Calculated properties

Nb-Pt compound NbPt (space group P4/mmm) by r2SCAN => bulk modulus B$_{0}$ 249 GPa